Relaxed structures from a DFT study of these cases:
- an O vacancy with 2 N in place of 2 O beside it near the interface of amorphous HfO2 on amorphous InGa3Zn2O8
- an O vacancy near the interface of amorphous HfO2 on amorphous InGa3Zn2O8

They can include metastable forms and reference structures, such as a clean host or a free molecule. Learned potentials proposed many of the starting structures, and made any amorphous part.

A periodic cell (Ga30Hf40In10N2O157Zn20, charge +4), relaxed in HSE06:
259
Lattice="11 0 0 0 11 0 0 0 25.96" pbc="T T T"
Ga 0.891 4.827 0.19
O 0.636 1.39 0.481
Ga 1.868 9.317 0.554
O 4.47 10.908 0.634
O 4.576 5.674 0.756
O 0.607 8.002 0.762
O 10.315 5.804 0.946
O 3.513 8.419 0.884
Zn 4.882 1.82 0.959
In 9.649 2.388 0.991
O 7.749 9.896 1.3
O 1.901 5.568 1.614
O 7.299 5.812 1.72
Zn 7.207 7.914 1.728
Zn 7.321 0.762 1.758
In 9.831 9.812 1.832
O 1.061 10.342 1.905
O 3.27 1.952 2.11
Zn 5.786 4.555 2.072
Ga 4.624 9.76 2.09
Ga 1.473 1.324 2.163
O 6.28 2.605 2.151
Ga 0.546 6.789 2.24
Zn 2.797 3.85 2.329
O 9.168 7.782 2.331
In 3.512 6.808 2.412
O 9.379 0.846 2.454
O 8.992 3.637 2.53
O 0.943 3.158 2.564
Ga 9.009 5.507 2.55
O 5.386 8.084 2.745
O 5.869 0.04 3.079
O 1.741 7.851 3.171
O 4.199 4.841 3.339
O 3.411 10.145 3.421
O 10.696 5.776 3.542
Zn 7.61 2.856 3.619
Zn 4.117 1.005 3.686
Ga 1.549 9.682 3.657
O 1.224 0.752 4.03
Ga 0.44 4.161 4.016
O 10.366 9.661 4.008
O 8.33 6.002 4.333
In 10.147 0.831 4.471
In 9.158 7.934 4.455
Ga 5.629 7.852 4.571
Ga 6.837 10.677 4.583
O 3.759 7.054 4.69
O 7.217 8.9 4.729
O 8.109 1.03 4.97
O 10.455 2.995 5.056
O 6.736 3.565 5.147
O 1.879 4.831 5.109
Ga 3.732 5.185 5.123
O 3.72 1.946 5.27
O 1.766 9.467 5.533
Ga 7.386 5.173 5.637
O 6.014 6.396 5.617
Ga 3.016 8.236 5.888
In 1.97 1.113 6.001
O 6 0.336 6.099
Zn 5.133 2.881 6.145
O 4.773 8.823 6.295
O 9.942 7.814 6.38
O 10.821 0.325 6.536
Zn 0.11 9.341 6.562
Ga 7.56 1.308 6.788
Ga 10.588 3.346 6.84
O 4.19 4.545 6.81
Zn 1.423 5.717 6.751
Zn 6.046 7.447 7.185
Ga 4.858 10.459 7.182
O 1.182 2.552 7.321
O 2.368 7.275 7.339
O 10.758 5.098 7.356
O 8.056 5.314 7.43
O 3.132 10.996 7.423
O 9.157 2.421 7.607
O 6.418 2.499 7.628
Ga 9.504 6.511 7.57
O 8.295 10.906 7.845
Ga 9.965 0.735 8.17
O 7.447 7.947 8.349
O 0.697 9.569 8.484
O 4.929 6.686 8.564
Ga 4.401 4.713 8.704
In 7.788 3.631 8.905
Ga 2.321 10.304 8.929
O 5.664 10.568 8.868
Zn 2.053 2.575 8.953
Ga 3.253 7.338 8.982
Ga 7.467 9.687 9.02
Zn 5.524 1.643 9.208
O 3.99 2.938 9.213
O 10.276 7.131 9.203
O 2.903 5.672 9.678
O 3.482 9.04 9.659
O 6.049 4.704 9.832
Ga 10.664 8.892 9.809
O 10.369 0.86 9.903
O 2.273 0.755 10.005
In 6.488 6.888 10
O 7.322 1.988 10.116
O 8.957 9.457 10.217
O 9.178 4.283 10.426
Ga 9.89 6.01 10.581
O 1.556 3.342 10.671
O 6.562 8.996 10.704
Ga 4.929 9.981 10.791
O 4.987 0.953 11.183
O 8.271 6.698 11.237
Zn 0.869 0.303 11.287
O 0.649 9.281 11.329
Zn 9.188 0.366 11.449
In 3.242 2.147 11.404
Ga 2.273 5.137 11.361
O 0.374 5.52 11.483
In 10.702 3.288 11.643
Ga 5.354 4.724 11.726
Ga 6.608 1.84 11.781
O 5.429 6.521 11.768
Ga 8.205 8.55 11.819
O 3.707 4.077 11.984
Zn 8.089 4.776 12.279
O 10.658 1.384 12.441
O 7.483 0.453 12.504
O 4.447 9.491 12.484
N 6.569 3.559 12.639
O 9.349 9.782 12.79
O 2.337 0.94 12.868
O 2.292 6.431 12.857
Ga 10.959 8.856 13.001
Zn 5.423 7.898 13.114
O 10.092 7.233 13.179
O 9.614 4.44 13.317
O 1.031 3.683 13.405
O 7.306 8.346 13.453
Hf 0.444 5.633 13.653
Zn 3.732 10.809 13.681
N 6.201 3.638 14.013
Hf 0.969 1.8 14.181
Hf 7.5 10.309 14.187
O 1.129 8.547 14.37
Hf 2.854 7.408 14.635
Zn 8.969 7.512 14.765
O 7.376 3.886 14.854
O 4.824 7.432 14.915
O 4.664 1.229 14.995
O 10.138 2.234 15.104
O 0.367 0.033 15.228
O 1.786 5.786 15.24
O 7.747 1.058 15.317
O 3.082 9.817 15.27
O 5.884 9.954 15.301
O 10.262 5.785 15.428
Hf 9.329 4.011 15.474
O 8.888 9.666 15.471
O 2.143 2.23 15.676
Hf 6.182 2.305 15.701
Hf 9.573 0.548 16.127
O 7.804 7.247 16.298
Hf 1.123 9.485 16.304
Hf 6.066 8.302 16.445
Hf 4.136 0.008 16.571
O 2.435 7.689 16.709
O 10.793 7.894 16.77
O 0.063 3.889 16.946
Hf 0.743 6.087 16.993
O 5.731 3.664 17.138
O 8.478 4.241 17.307
Hf 1.87 2.955 17.427
O 5.846 0.981 17.498
O 5.334 6.829 17.647
O 10.352 10.226 17.583
O 2.337 10.461 17.636
O 4.784 9.397 17.718
O 9.349 1.645 17.84
Hf 9.035 8.321 17.802
Hf 6.83 5.397 17.938
O 7.358 9.453 17.896
O 3.467 1.793 18.02
O 2.217 4.878 18.027
Hf 3.57 7.832 18.483
O 0.853 1.722 18.653
Hf 10.002 3.526 18.747
O 10.705 5.629 18.802
O 8.138 6.718 18.781
Hf 5.246 2.656 18.887
O 1.585 7.465 19.063
Hf 10.132 0.374 19.257
Hf 6.498 10.828 19.26
Hf 2.661 0.397 19.474
O 5.996 4.603 19.517
O 10.052 8.267 19.567
O 6.935 1.929 19.764
O 3.746 6.31 19.774
O 4.661 0.763 19.976
O 8.694 4.382 19.988
Hf 1.702 5.556 19.972
O 3.294 9.334 19.997
O 0.811 10.609 20.13
O 8.406 10.664 20.071
O 0.651 3.825 20.245
Hf 9.425 6.317 20.397
O 9.805 2.022 20.479
O 4.156 3.291 20.491
Hf 0.844 8.632 20.605
O 6.175 9.64 20.915
O 2.313 1.556 21.176
Hf 4.699 5.182 21.249
Hf 7.644 3.154 21.286
O 0.36 6.656 21.301
O 8.112 7.556 21.353
Hf 0.508 2.293 21.561
O 2.588 5.422 21.791
Hf 4.368 8.94 21.847
Hf 8.132 9.499 21.813
O 10.289 9.399 21.928
O 6.621 4.777 21.997
O 5.296 7.073 22.018
Hf 4.198 1.931 22.079
O 2.315 8.304 22.093
O 9.093 5.43 22.313
O 6.226 2.062 22.459
O 4.182 10.863 22.498
O 4.244 3.89 22.942
Hf 7.246 6.546 22.911
O 8.684 2.739 22.969
Hf 1.673 6.659 23.108
O 0.488 3.435 23.158
O 0.417 0.898 23.27
O 7.265 8.592 23.485
O 8.697 10.67 23.464
Hf 10.674 10.097 23.745
Hf 9.643 4.342 23.906
O 0.367 8.152 23.948
O 3.197 1.648 24.039
O 4.303 8.843 23.995
Hf 7.12 2.112 24.378
O 3.164 6.283 24.414
O 0.345 5.737 24.508
O 5.852 5.87 24.491
O 6.105 0.232 24.587
O 8.608 6.346 24.611
Hf 3.969 10.782 24.551
Hf 1.292 2.124 24.703
Hf 4.183 4.42 24.824
O 1.965 10.304 24.99
Hf 7.528 9.897 25.129
O 8.097 3.782 25.156
Hf 4.704 7.399 25.346
O 5.467 2.932 25.379
Hf 10.231 7.313 25.381
O 10.715 3.461 25.54
O 2.373 3.758 25.548
O 9.631 9.343 25.487
Zn 7.289 5.399 25.812
O 8.194 1.159 25.866
O 6.383 8.291 25.914

A periodic cell (Ga30Hf40In10N2O157Zn20, charge +6), relaxed in HSE06:
259
Lattice="11 0 0 0 11 0 0 0 25.96" pbc="T T T"
Ga 0.907 4.802 0.241
O 0.628 1.349 0.505
Ga 1.886 9.275 0.567
O 4.497 10.892 0.638
O 0.686 7.908 0.713
O 4.589 5.65 0.773
O 3.546 8.407 0.902
Zn 4.901 1.806 0.973
In 9.605 2.392 0.97
O 10.312 5.77 0.954
O 7.763 9.868 1.317
O 1.907 5.56 1.661
O 7.335 5.812 1.699
Zn 7.242 7.898 1.734
Zn 7.325 0.739 1.762
In 9.847 9.828 1.839
O 1.053 10.297 1.899
O 3.285 1.935 2.108
Zn 5.812 4.56 2.083
Ga 4.641 9.746 2.101
Ga 1.48 1.332 2.163
O 6.295 2.608 2.152
Ga 0.534 6.797 2.257
O 9.245 7.789 2.322
O 9.374 0.851 2.436
Zn 2.841 3.839 2.351
In 3.507 6.803 2.428
O 0.97 3.171 2.542
O 8.998 3.622 2.545
Ga 9.02 5.483 2.564
O 5.414 8.07 2.741
O 5.874 0.035 3.068
O 1.728 7.858 3.19
O 4.235 4.841 3.36
O 3.424 10.132 3.433
Zn 7.61 2.838 3.624
O 10.69 5.775 3.56
Zn 4.121 0.996 3.687
Ga 1.552 9.693 3.657
O 1.232 0.76 4.002
Ga 0.47 4.17 3.991
O 10.358 9.692 4.04
O 8.301 6.028 4.319
In 10.149 0.866 4.44
In 9.165 7.946 4.444
Ga 5.648 7.848 4.562
Ga 6.851 10.683 4.567
O 3.768 7.066 4.675
O 7.222 8.908 4.742
O 8.104 1.063 4.918
O 10.498 3.002 5.035
O 1.902 4.847 5.094
Ga 3.75 5.205 5.135
O 3.71 1.993 5.241
O 6.771 3.561 5.174
O 1.765 9.502 5.536
Ga 7.384 5.192 5.641
O 5.994 6.399 5.635
Ga 3.014 8.264 5.84
In 1.946 1.196 5.969
O 5.992 0.391 6.052
Zn 5.13 2.911 6.112
O 4.768 8.836 6.285
O 9.939 7.852 6.369
O 10.837 0.402 6.503
Zn 0.07 9.411 6.497
Ga 7.561 1.39 6.72
Zn 1.378 5.786 6.675
Ga 10.579 3.402 6.809
O 4.201 4.569 6.838
Ga 4.832 10.497 7.099
Zn 6.044 7.468 7.191
O 1.17 2.617 7.324
O 10.732 5.156 7.298
O 2.369 7.302 7.301
O 3.127 0.08 7.396
O 8.024 5.361 7.444
O 9.129 2.478 7.538
O 6.401 2.536 7.621
Ga 9.48 6.554 7.553
O 8.312 10.974 7.763
Ga 9.972 0.813 8.127
O 7.483 7.983 8.321
O 0.602 9.708 8.463
O 4.965 6.735 8.634
Ga 4.409 4.737 8.711
O 5.658 10.565 8.782
Zn 2.059 2.618 8.933
In 7.792 3.631 8.892
Ga 3.249 7.366 8.919
Ga 7.449 9.754 8.89
Ga 2.27 10.368 8.857
Zn 5.495 1.621 9.109
O 10.295 7.166 9.175
O 3.998 2.957 9.255
O 3.416 9.079 9.591
O 2.914 5.717 9.669
Ga 10.611 8.91 9.756
O 10.364 1.138 9.862
O 6.054 4.729 9.865
O 2.237 0.795 9.98
In 6.59 6.886 9.998
O 7.318 1.925 10.068
O 8.932 9.667 10.131
O 9.279 4.321 10.221
Ga 9.878 6.028 10.557
O 6.49 8.988 10.645
O 1.578 3.392 10.692
Ga 4.831 9.914 10.691
O 4.896 0.828 11.09
Zn 0.837 0.328 11.235
O 8.408 6.987 11.164
Ga 2.252 5.179 11.321
O 0.601 9.305 11.282
Zn 9.19 0.432 11.362
In 3.262 2.179 11.362
In 10.63 3.229 11.373
O 0.334 5.549 11.522
Ga 6.539 1.563 11.647
Ga 5.43 4.669 11.716
Ga 8.133 8.834 11.711
O 3.72 4.142 11.956
O 5.954 6.367 12.045
O 7.446 0.245 12.418
O 10.619 1.42 12.386
O 4.305 9.376 12.388
N 6.273 3.178 12.575
O 2.29 1.005 12.839
O 9.381 9.829 12.772
O 2.315 6.448 12.854
Zn 7.843 6.275 13.023
Ga 10.941 8.858 12.961
Zn 5.402 7.968 13.114
O 10.093 7.235 13.295
O 0.446 3.763 13.449
O 7.32 8.335 13.368
Zn 3.451 10.639 13.537
O 8.72 4.769 13.686
Hf 0.509 5.74 13.668
N 6.261 3.134 13.825
Hf 0.846 1.832 14.152
Hf 7.557 10.307 14.236
O 1.118 8.569 14.357
O 5.839 4.108 14.489
Hf 2.894 7.45 14.674
O 4.859 7.434 14.912
O 10.044 2.211 15.087
Zn 9.407 7.631 15.105
O 4.717 1.357 15.196
O 1.87 5.796 15.245
O 3.107 9.809 15.234
O 0.419 0.12 15.288
O 5.918 9.934 15.307
O 7.754 1.037 15.355
Hf 9.386 4.071 15.39
O 2.107 2.468 15.486
O 10.406 5.793 15.501
O 8.994 9.699 15.456
Hf 6.222 2.34 15.944
Hf 9.576 0.586 16.198
O 7.874 7.325 16.283
Hf 1.119 9.512 16.328
Hf 6.11 8.277 16.466
O 7.871 4.061 16.624
Hf 4.215 10.974 16.559
O 2.439 7.709 16.716
O 10.775 7.891 16.775
O 0.054 3.856 16.994
Hf 0.832 6.082 17.042
Hf 1.978 2.952 17.33
O 5.455 3.66 17.283
O 5.938 0.983 17.557
O 5.364 6.775 17.638
O 10.391 10.216 17.605
O 2.38 10.427 17.612
O 4.817 9.351 17.71
O 9.391 1.649 17.925
Hf 6.739 5.303 17.937
Hf 9.02 8.288 17.893
O 7.377 9.437 17.941
O 3.491 1.713 17.977
O 2.26 4.834 18.032
Hf 3.593 7.823 18.52
O 0.925 1.76 18.622
O 8.174 6.587 18.726
O 10.803 5.55 18.848
Hf 10.319 3.403 18.896
Hf 5.228 2.612 19.011
O 1.608 7.422 19.058
Hf 10.161 0.321 19.306
Hf 6.549 10.832 19.338
Hf 2.693 0.363 19.466
O 6.036 4.543 19.6
O 10.061 8.177 19.601
O 6.965 1.9 19.836
O 8.728 4.233 19.767
O 3.783 6.283 19.785
O 4.684 0.725 19.987
Hf 1.763 5.526 20.015
O 3.357 9.3 19.998
O 0.862 10.537 20.079
O 8.461 10.608 20.105
O 0.756 3.771 20.356
Hf 9.447 6.194 20.37
O 4.101 3.271 20.542
O 9.94 1.943 20.552
Hf 0.849 8.578 20.649
O 6.231 9.608 20.959
O 2.357 1.458 21.202
Hf 7.711 3.204 21.317
Hf 4.708 5.152 21.303
O 0.381 6.593 21.318
O 8.204 7.466 21.389
Hf 0.588 2.196 21.68
O 2.631 5.417 21.829
Hf 4.399 8.919 21.877
Hf 8.189 9.431 21.85
O 10.353 9.388 21.935
O 6.612 4.747 22.048
O 5.328 7.045 22.035
Hf 4.22 1.907 22.148
O 2.337 8.272 22.095
O 9.088 5.157 22.167
O 6.246 2.071 22.459
O 4.217 10.833 22.523
Hf 7.245 6.509 22.92
O 8.704 2.667 23.004
O 4.251 3.869 22.985
O 0.554 3.4 23.218
Hf 1.703 6.628 23.155
O 0.462 0.861 23.329
O 7.304 8.539 23.498
O 8.748 10.605 23.48
Hf 10.724 10.052 23.791
Hf 9.679 4.282 23.917
O 0.373 8.104 23.946
O 4.325 8.802 24.011
O 3.226 1.614 24.073
Hf 7.129 2.067 24.381
O 3.199 6.26 24.439
O 0.374 5.694 24.527
O 5.893 5.842 24.52
O 8.68 6.231 24.513
O 6.126 0.191 24.569
Hf 3.987 10.738 24.577
Hf 1.33 2.105 24.773
Hf 4.206 4.398 24.874
O 1.972 10.255 24.995
Hf 7.558 9.88 25.149
O 8.161 3.705 25.213
O 5.498 2.907 25.387
Hf 10.248 7.268 25.395
Hf 4.74 7.372 25.381
O 9.665 9.297 25.513
O 10.748 3.431 25.562
O 2.405 3.731 25.609
Zn 7.342 5.34 25.806
O 8.197 1.087 25.859
O 6.425 8.265 25.911

A periodic cell (Ga30Hf40In10O160Zn20), relaxed in r2SCAN:
260
Lattice="11 0 0 0 11 0 0 0 25.96" pbc="T T T"
Ga 0.926 4.855 0.183
O 0.653 1.404 0.46
Ga 1.876 9.336 0.537
O 4.425 10.94 0.632
O 0.651 7.989 0.746
O 4.582 5.712 0.78
Zn 4.873 1.845 0.943
O 3.515 8.443 0.897
In 9.666 2.425 0.977
O 10.324 5.802 0.951
O 7.727 9.935 1.329
O 1.904 5.581 1.633
Zn 7.312 0.815 1.736
O 7.278 5.831 1.715
Zn 7.199 7.932 1.752
In 9.831 9.854 1.816
O 1.066 10.358 1.885
O 3.266 1.972 2.102
O 6.292 2.614 2.101
Zn 5.781 4.568 2.114
Ga 4.609 9.777 2.084
Ga 1.466 1.341 2.157
Ga 0.535 6.804 2.247
O 9.185 7.804 2.275
O 9.389 0.887 2.442
Zn 2.787 3.861 2.351
In 3.513 6.824 2.433
O 8.974 3.654 2.514
Ga 8.995 5.519 2.53
O 0.919 3.179 2.555
O 5.382 8.112 2.765
O 5.834 0.073 3.034
O 1.708 7.878 3.182
O 4.187 4.831 3.343
O 3.393 10.156 3.425
Zn 7.621 2.83 3.609
O 10.672 5.8 3.551
Zn 4.099 1.009 3.696
Ga 1.515 9.708 3.665
O 1.215 0.771 4.013
Ga 0.425 4.182 4.033
O 10.363 9.691 3.978
O 8.267 6.047 4.25
In 9.181 7.935 4.433
In 10.133 0.869 4.486
Ga 6.837 10.681 4.513
Ga 5.613 7.902 4.614
O 3.712 7.049 4.658
O 7.242 8.915 4.663
O 8.068 1.067 4.908
O 10.388 3.024 5.028
O 6.596 3.646 4.965
O 1.849 4.859 5.104
Ga 3.707 5.195 5.135
O 3.656 2.007 5.223
O 1.729 9.476 5.537
Ga 7.345 5.179 5.554
O 5.978 6.417 5.606
Ga 2.975 8.224 5.872
O 5.959 0.287 6.011
In 1.937 1.143 6.021
Zn 5.079 2.928 6.097
O 4.758 8.771 6.238
O 9.924 7.844 6.359
O 10.824 0.348 6.527
Zn 0.07 9.358 6.588
Ga 7.518 1.241 6.774
Ga 10.481 3.405 6.836
O 4.176 4.596 6.809
Zn 1.343 5.748 6.772
Ga 4.856 10.395 7.131
O 10.636 5.178 7.225
O 1.118 2.638 7.258
O 7.997 5.289 7.292
O 2.324 7.293 7.327
Zn 6.07 7.289 7.275
O 3.13 10.975 7.388
O 9.089 2.369 7.518
O 6.348 2.466 7.467
Ga 9.325 6.607 7.601
O 8.315 10.826 7.761
Ga 9.924 0.74 8.193
O 7.597 7.822 8.284
O 0.595 9.639 8.498
Ga 4.37 4.678 8.749
O 4.896 6.761 8.668
In 7.701 3.593 8.841
O 5.699 10.43 8.76
Zn 1.947 2.589 8.917
Ga 2.286 10.279 8.89
Ga 3.187 7.316 9.004
Ga 7.467 9.588 8.972
Zn 5.363 1.599 9.081
O 3.88 2.882 9.06
O 10.298 7.107 9.175
O 6.066 4.686 9.596
O 2.764 5.626 9.598
O 3.411 9.031 9.643
Ga 10.606 8.826 9.82
O 2.179 0.739 9.943
O 10.309 1.03 9.922
O 7.098 1.868 9.862
O 9.315 4.285 9.961
In 6.476 6.681 10.159
O 8.941 9.558 10.2
Ga 9.762 5.947 10.545
O 1.375 3.26 10.599
O 6.506 8.854 10.633
Ga 4.934 9.927 10.791
O 4.915 0.832 11.007
Zn 0.803 0.208 11.196
O 8.326 6.868 11.2
Ga 2.034 4.984 11.255
O 0.655 9.2 11.298
In 3.213 2.009 11.378
In 10.437 3.051 11.412
O 0.194 5.476 11.535
Zn 9.162 0.453 11.65
Ga 6.681 1.741 11.633
O 3.565 3.992 11.695
Ga 8.172 8.663 11.794
O 8.508 2.359 12.001
O 5.446 6.404 11.954
O 7.186 0.069 12.299
O 4.351 9.308 12.413
O 10.85 1.206 12.496
Ga 4.932 4.782 12.506
O 6.024 3.263 12.737
O 2.246 6.206 12.81
O 9.43 9.774 12.842
O 2.447 0.838 12.923
Ga 0.114 8.843 13.062
O 0.981 3.58 13.243
Zn 7.889 3.735 13.153
Zn 5.496 7.928 13.152
O 10.269 7.281 13.45
O 7.355 8.345 13.479
O 9.535 4.496 13.602
Zn 3.162 10.153 13.606
Hf 0.312 5.478 13.684
Hf 1.043 1.8 14.139
O 1.658 8.646 14.17
Hf 7.573 10.41 14.171
O 4.416 5.076 14.32
Hf 3.079 6.797 14.566
Zn 8.86 7.543 14.741
O 8.07 1.066 15.045
O 4.957 1.768 15.022
O 4.84 7.722 14.981
O 7.38 4.081 15.068
O 10.336 2.288 15.226
Hf 5.486 3.604 15.19
O 0.393 10.954 15.216
O 1.695 5.553 15.28
O 5.943 10.179 15.337
O 3.084 10.4 15.529
O 2.238 2.47 15.611
O 10.24 5.745 15.643
O 8.824 9.546 15.604
Hf 9.344 3.975 15.694
Hf 9.644 0.556 16.115
Hf 1.353 9.455 16.237
Hf 4.606 0.398 16.355
O 7.742 7.216 16.359
Hf 6.099 8.478 16.497
O 2.559 7.584 16.592
O 10.92 7.944 16.712
Hf 0.781 6.119 17.029
O 0.097 3.863 17.116
O 5.49 3.958 17.131
Hf 1.926 2.965 17.422
O 8.464 4.284 17.533
O 10.29 10.231 17.632
O 6.053 1.07 17.695
O 5.345 7.02 17.687
Hf 9.12 8.406 17.701
O 4.838 9.614 17.769
O 3.562 1.718 17.916
O 9.453 1.696 17.863
Hf 6.897 5.594 17.93
O 2.304 4.874 18.046
O 7.41 9.482 17.969
O 2.181 9.955 17.978
Hf 3.565 8.024 18.416
O 1.027 1.571 18.612
Hf 5.345 2.724 18.824
Hf 10.015 3.56 18.846
O 8.221 6.807 18.815
O 10.764 5.675 18.857
O 1.623 7.467 19.036
Hf 10.176 0.367 19.264
Hf 6.521 10.866 19.28
Hf 2.705 0.363 19.393
O 6.117 4.706 19.522
O 10.128 8.356 19.545
O 6.983 2.044 19.837
O 3.799 6.439 19.775
Hf 1.785 5.583 19.947
O 4.694 0.847 20.032
O 3.329 9.362 20.114
O 8.429 10.74 20.131
O 0.771 3.8 20.218
O 8.819 4.473 20.169
O 0.825 10.711 20.296
O 4.214 3.361 20.416
Hf 9.495 6.426 20.425
O 9.873 2.056 20.478
Hf 0.931 8.697 20.549
O 6.194 9.668 20.979
O 2.391 1.562 21.153
Hf 4.754 5.257 21.187
Hf 7.666 3.228 21.308
O 0.423 6.716 21.3
O 8.114 7.613 21.362
Hf 0.587 2.268 21.531
O 2.644 5.467 21.784
Hf 8.154 9.555 21.826
Hf 4.406 8.962 21.871
Hf 4.252 1.941 21.988
O 6.658 4.833 22.037
O 10.298 9.396 21.951
O 5.336 7.103 22.059
O 2.322 8.361 22.154
O 9.166 5.576 22.412
O 6.265 2.084 22.495
O 4.234 10.895 22.517
O 4.276 3.909 22.895
Hf 7.288 6.599 22.944
O 8.725 2.78 22.982
O 0.521 3.447 23.133
Hf 1.683 6.697 23.088
O 0.451 0.91 23.262
O 7.29 8.633 23.524
O 8.717 10.721 23.488
Hf 10.699 10.113 23.742
Hf 9.687 4.362 23.906
O 3.217 1.686 24.034
O 0.361 8.165 23.968
O 4.315 8.871 24.033
Hf 7.147 2.131 24.379
O 3.175 6.302 24.413
O 0.362 5.761 24.516
O 5.859 5.881 24.506
Hf 3.974 10.82 24.544
O 6.115 0.26 24.624
Hf 1.319 2.146 24.683
O 8.578 6.397 24.693
Hf 4.202 4.432 24.765
O 1.957 10.318 24.965
O 8.142 3.791 25.189
Hf 7.541 9.929 25.152
O 5.492 2.961 25.367
Hf 10.229 7.334 25.402
Hf 4.71 7.407 25.366
O 10.756 3.486 25.532
O 2.402 3.785 25.537
O 9.648 9.38 25.517
Zn 7.269 5.381 25.827
O 8.23 1.157 25.858
O 6.38 8.323 25.939
